Calculations on the vapor-phase conversion of MoOF4 and AlH3 into MoH(O)F3 and AlH2F by exchange of ligands with ωB97M-V//ωB97X-D3(BJ) (remark: not checked against measurements) yield an enthalpy of the singlet transition state for step 2 of 2 relative to the separated reactants at 298 K of -120.6 kJ/mol.

Calculations on the gas-phase ligand exchange WF6 + BCl3 → WClF5 + BCl2F with PW6B95-D3(BJ)//ωB97X-D3(BJ) (remark: not checked against measurements) yield an enthalpy of the singlet transition state for step 2 of 2 relative to the separated reactants at 298 K of 56.8 kJ/mol.

With PW6B95-D3(BJ)//ωB97X-D3(BJ), we obtain for the abstraction NiCl2(g) + CH3(g) → NiCl(g) + CH3Cl(g) (remark: the same calculation in ωB97M-V missed its lab check on activation energies) a transition-state enthalpy at 298 K (relative to the separated reactants, doublet path, step 1 of 2) of -40.7 kJ/mol.

With CCSD(T)//ωB97X-D3(BJ), we obtain for the gas-phase oxidative addition of SiH4 to IrCl3 to form IrH(SiH3)Cl3 (remark: the same calculation in ωB97M-V missed its lab check on activation energies; spin-contaminated; a lower saddle may exist; strong spin-orbit coupling is left out; its basis overbinds saddles with such heavy atoms, so the barrier is probably too low) an enthalpy of the singlet transition state for step 2 of 2 relative to the separated reactants at 298 K of -98.5 kJ/mol.

Calculations on the gas-phase reaction between MoO2Cl2 and HCHO yielding the addition product Mo(HCOO)(OH)Cl2 with CCSD(T)//ωB97X-D3(BJ) (remark: not checked against measurements; its basis overbinds saddles with such heavy atoms, so the barrier is probably too low) yield a TS enthalpy at 298 K vs. separated reactants (triplet path, step 1 of 2) of 263.8 kJ/mol.

Calculations on the gas-phase protolysis Pt(MeCp)(CH3)3 + HCOOH → Pt(HCOO)(MeCp)(CH3)2 + CH4 with r2SCAN-D4//ωB97X-D3(BJ) (remark: the same calculation in ωB97M-V missed its lab check on activation energies) yield an enthalpy of the singlet transition state for step 1 of 2 relative to the separated reactants at 298 K of 125.8 kJ/mol.

With r2SCAN-D4//ωB97X-D3(BJ), we obtain for the gas-phase ligand exchange Ta((CH3)3CN)(N(CH3)2)3 + AlH3 → TaH((CH3)3CN)(N(CH3)2)2 + AlH2(N(CH3)2) (remark: not checked against measurements) an enthalpy of the singlet transition state for step 2 of 2 relative to the separated reactants at 298 K of -120.7 kJ/mol.

With CCSD(T)//ωB97X-D3(BJ), we obtain for the gas-phase reaction between MoOCl4 and BCl3 yielding the addition product Mo(BCl2O)Cl5 (remark: not checked against measurements; its basis overbinds saddles with such heavy atoms, so the barrier is probably too low) an enthalpy of the singlet transition state for step 2 of 2 relative to the separated reactants at 298 K of 52.2 kJ/mol.

Calculations on the gas-phase oxidative addition of H2 to RhH(CO)3 to form RhH3(CO)3 with PBE0-D3(BJ)//ωB97X-D3(BJ) (remark: the same calculation in ωB97M-V missed its lab check on activation energies; a lower saddle may exist) yield an enthalpy of the singlet transition state for step 2 of 2 relative to the separated reactants at 298 K of 3.0 kJ/mol.

Calculations on the gas-phase ligand exchange Rh(acac)3 + BH3 → RhH(acac)2 + BH2OC(CH3)(CHC(CH3)(O)) (acac: acetylacetonate) with r2SCAN-D4//ωB97X-D3(BJ) (remark: not checked against measurements) yield an enthalpy of the singlet transition state for step 1 of 2 relative to the separated reactants at 298 K of -1.1 kJ/mol.

With PW6B95-D3(BJ)//ωB97X-D3(BJ), we obtain for the oxidative addition step from Ru(dmbd)(CO)2 and CH4 to RuH(dmbd)(CH3)(CO)2 (gas phase) (dmbd: 2,3-dimethylbutadiene) (remark: the same calculation in ωB97M-V missed its lab check on activation energies) an enthalpy of the singlet transition state for step 2 of 2 relative to the separated reactants at 298 K of 69.9 kJ/mol.

With ωB97M-V//ωB97X-D3(BJ), we obtain for the gas-phase oxidative addition IrCl3 + H2 → IrH2Cl3 (remark: this method missed its lab check on activation energies; a lower saddle may exist; strong spin-orbit coupling is left out) a TS enthalpy at 298 K vs. separated reactants (triplet path, step 2 of 2) of -6.4 kJ/mol.

Calculations on the vapor-phase conversion of CrO2Cl2 and BH3 into CrH(O)2Cl and BH2Cl by exchange of ligands with PBE0-D3(BJ)//ωB97X-D3(BJ) (remark: not checked against measurements) yield an enthalpy of the singlet transition state for step 2 of 2 relative to the separated reactants at 298 K of -46.4 kJ/mol.

With ωB97M-V//ωB97X-D3(BJ), we obtain for the gas-phase reaction HfI4 + HOSiH2OSiH2OH → Hf(OSiH2OSiH2OH)I3 + HI (path: proton relay through the neighboring OH; second reactant: a molecular model of a pair of neighbouring silanols; surface modeled: silica) (remark: not checked against measurements; the direct proton transfer may be lower) an enthalpy of the singlet transition state for step 1 of 2 relative to the separated reactants at 298 K of -30.7 kJ/mol.

Calculations on the gas-phase ligand exchange Ir(acac)(cod) + AlH3 → IrH(cod) + AlH2(acac) (acac: acetylacetonate, cod: 1,5-cyclooctadiene) with PBE0-D3(BJ)//ωB97X-D3(BJ) (remark: not checked against measurements) yield an enthalpy of the singlet transition state for step 2 of 2 relative to the separated reactants at 298 K of -176.9 kJ/mol.

With PBE0-D3(BJ)//ωB97X-D3(BJ), we obtain for NbI5 + N2H4 → Nb(NH2NH)I4 + HI (gas-phase protonolysis) (remark: the same calculation in ωB97M-V missed its lab check on activation energies) an enthalpy of the singlet transition state for step 1 of 2 relative to the separated reactants at 298 K of -59.0 kJ/mol.

Calculations on the vapor-phase conversion of RhCl(CO)2 and BH3 into RhH(CO)2 and BH2Cl by exchange of ligands with r2SCAN-D4//ωB97X-D3(BJ) (remark: not checked against measurements) yield an enthalpy of the singlet transition state for step 2 of 2 relative to the separated reactants at 298 K of -136.1 kJ/mol.

With PBE0-D3(BJ)//ωB97X-D3(BJ), we obtain for the gas-phase reaction between WOCl4 and BH3 yielding the addition product WH(BH2O)Cl4 (remark: not checked against measurements) an enthalpy of the singlet transition state for step 2 of 2 relative to the separated reactants at 298 K of -23.5 kJ/mol.

With r2SCAN-D4//ωB97X-D3(BJ), we obtain for the gas-phase oxidative addition Ir(EtCp) + CH4 → IrH(EtCp)(CH3) (remark: the same calculation in ωB97M-V missed its lab check on activation energies; strong spin-orbit coupling is left out) an enthalpy of the singlet transition state for step 2 of 2 relative to the separated reactants at 298 K of -55.3 kJ/mol.

With PBE0-D3(BJ)//ωB97X-D3(BJ), we obtain for the gas-phase abstraction reaction of H atoms with MoO2I2 to give MoO2I and HI (remark: the same calculation in ωB97M-V missed its lab check on activation energies; the saddle lies below the separated products; part of the path wasn't followed, so the barrier may be higher; a far lower saddle may exist) a transition-state enthalpy at 298 K (relative to the separated reactants, doublet path) of -67.0 kJ/mol.

Calculations on the gas-phase reaction HCl + Si(NH2)4 → NH3 + SiCl(NH2)3 (second reactant: a molecular model of an amino group; surface modeled: silicon nitride) with PBE0-D3(BJ)//ωB97X-D3(BJ) (remark: not checked against measurements) yield an enthalpy of the singlet transition state for step 2 of 2 relative to the separated reactants at 298 K of -23.4 kJ/mol.

Calculations on the gas-phase ligand exchange Ni(acac)2 + BH3 → NiH(acac) + BH2OC(CH3)(CHC(CH3)(O)) (acac: acetylacetonate) with ωB97M-V//ωB97X-D3(BJ) (remark: not checked against measurements; a ground state's spin is unsure) yield a TS enthalpy at 298 K vs. separated reactants (triplet path, step 2 of 2) of 28.1 kJ/mol.

With PBE0-D3(BJ)//ωB97X-D3(BJ) (ωB97X-V for some structures), we obtain for the gas-phase oxidative addition of H2 to Ru(C6H6) to form RuH2(C6H6) (remark: the same calculation in ωB97M-V missed its lab check on activation energies; DFT didn't confirm the whole path) a TS enthalpy at 298 K vs. separated reactants (triplet path, step 2 of 2) of -59.1 kJ/mol.

Calculations on the gas-phase addition MoO2Cl2 + BH3 → MoH(O)(BH2O)Cl2 with r2SCAN-D4//ωB97X-D3(BJ) (remark: not checked against measurements) yield an enthalpy of the singlet transition state for step 2 of 2 relative to the separated reactants at 298 K of -57.1 kJ/mol.